DFT results

With MACE-MPA-0 (machine-learned potential), we obtain for HfTa3C3Si (No. 160) an elastic stiffness c44 of 63.86 GPa, a Voigt-Reuss-Hill Poisson ratio ν_VRH of 0.321, an aggregate compressional wave velocity VP of 5.241 km/s, a vt (polycrystal) of 2.693 km/s and a Debye characteristic temperature from elastic data of 382.4 K.

With SevenNet-0 (machine-learned potential), we obtain for KNaCu2C4 (P4/mmm) an elastic stiffness c44 of 1.03 GPa and a Voigt-Reuss-Hill Poisson ratio ν_VRH of 0.294.

With PET-OMat-S (machine-learned potential), we obtain for CaAu4In2Sn (No. 166) an elastic stiffness c44 of 6.56 GPa, a Voigt-Reuss-Hill Poisson ratio ν_VRH of 0.439, an aggregate compressional wave velocity VP of 2.512 km/s, a vt (polycrystal) of 0.827 km/s and a Debye characteristic temperature from elastic data of 99.74 K.

With PET-OMat-S (machine-learned potential), we obtain for TaCr4Al3 (No. 123) an elastic stiffness c44 of 92.56 GPa, a Voigt-Reuss-Hill Poisson ratio ν_VRH of 0.261, an aggregate compressional wave velocity VP of 5.956 km/s, a vt (polycrystal) of 3.388 km/s and a Debye characteristic temperature from elastic data of 462.1 K.

Calculations on InAlWO6 (P-31c) with PET-MAD-S 1.6 (machine-learned potential) yield an elastic stiffness c44 of 71.86 GPa, a Voigt-Reuss-Hill Poisson ratio ν_VRH of 0.297, an aggregate compressional wave velocity VP of 6.445 km/s, a vt (polycrystal) of 3.462 km/s and a Debye characteristic temperature from elastic data of 517.9 K.

With SevenNet-l3i5 (machine-learned potential), we obtain for NiIn2SnO6 (No. 146) an elastic stiffness c44 of 54.29 GPa, a Voigt-Reuss-Hill Poisson ratio ν_VRH of 0.329, an aggregate compressional wave velocity VP of 5.768 km/s, a vt (polycrystal) of 2.911 km/s and a Debye characteristic temperature from elastic data of 420.3 K.

With MACE-MPA-0 (machine-learned potential), we obtain for Sn2Si5C (No. 156) an elastic stiffness c44 of 21.27 GPa, a Voigt-Reuss-Hill Poisson ratio ν_VRH of 0.374, an aggregate compressional wave velocity VP of 4.794 km/s, a vt (polycrystal) of 2.149 km/s and a Debye characteristic temperature from elastic data of 262.2 K.

Calculations on Zr4RuAu (P4/mmm) with PET-OMat-S (machine-learned potential) yield an elastic stiffness c44 of 56.83 GPa, a Voigt-Reuss-Hill Poisson ratio ν_VRH of 0.323, an aggregate compressional wave velocity VP of 4.550 km/s, a vt (polycrystal) of 2.326 km/s and a Debye characteristic temperature from elastic data of 284.7 K.

With MACE-MPA-0 (machine-learned potential), we obtain for RbScHf2O6 (No. 123) an elastic stiffness c44 of 43.26 GPa, a Voigt-Reuss-Hill Poisson ratio ν_VRH of 0.271, an aggregate compressional wave velocity VP of 5.972 km/s, a vt (polycrystal) of 3.349 km/s and a Debye characteristic temperature from elastic data of 447.9 K.

With MACE-MPA-0 (machine-learned potential), we obtain for Sc5Ag4Cd (No. 123) an elastic stiffness c44 of 48.17 GPa, a Voigt-Reuss-Hill Poisson ratio ν_VRH of 0.293, an aggregate compressional wave velocity VP of 4.324 km/s, a vt (polycrystal) of 2.340 km/s and a Debye characteristic temperature from elastic data of 282.7 K.

With PET-OMat-S (machine-learned potential), we obtain for Sc3YN2 (P63/mmc) an elastic stiffness c44 of 16.70 GPa, a Voigt-Reuss-Hill Poisson ratio ν_VRH of 0.294, an aggregate compressional wave velocity VP of 5.942 km/s, a vt (polycrystal) of 3.207 km/s and a Debye characteristic temperature from elastic data of 415.0 K.

Calculations on Ir2AgCuAl2 (P4mm) with PET-OMat-S (machine-learned potential) yield an elastic stiffness c44 of 75.11 GPa, a Voigt-Reuss-Hill Poisson ratio ν_VRH of 0.335, an aggregate compressional wave velocity VP of 4.420 km/s, a vt (polycrystal) of 2.201 km/s and a Debye characteristic temperature from elastic data of 302.0 K.

With PET-OMAD-S (machine-learned potential), we obtain for HfV3Al2C2 (No. 156) an elastic stiffness c44 of 125.2 GPa, a Voigt-Reuss-Hill Poisson ratio ν_VRH of 0.216, an aggregate compressional wave velocity VP of 6.729 km/s, a vt (polycrystal) of 4.049 km/s and a Debye characteristic temperature from elastic data of 570.6 K.

With PET-OMat-S (machine-learned potential), we obtain for SrCoGaO6 (No. 149) an elastic stiffness c44 of 36.77 GPa, a Voigt-Reuss-Hill Poisson ratio ν_VRH of 0.343, an aggregate compressional wave velocity VP of 5.329 km/s, a vt (polycrystal) of 2.605 km/s and a Debye characteristic temperature from elastic data of 367.4 K.

With PET-OMAD-S (machine-learned potential), we obtain for Zr2Hf4TaMoGe4 (No. 107) an elastic stiffness c44 of 11.78 GPa, a Voigt-Reuss-Hill Poisson ratio ν_VRH of 0.410, an aggregate compressional wave velocity VP of 3.863 km/s, a vt (polycrystal) of 1.507 km/s and a Debye characteristic temperature from elastic data of 192.9 K.

Calculations on Ta2CoSi2 (No. 127) with PET-OMat-S (machine-learned potential) yield an elastic stiffness c44 of 125.4 GPa, a Voigt-Reuss-Hill Poisson ratio ν_VRH of 0.263, an aggregate compressional wave velocity VP of 5.673 km/s, a vt (polycrystal) of 3.217 km/s and a Debye characteristic temperature from elastic data of 439.6 K.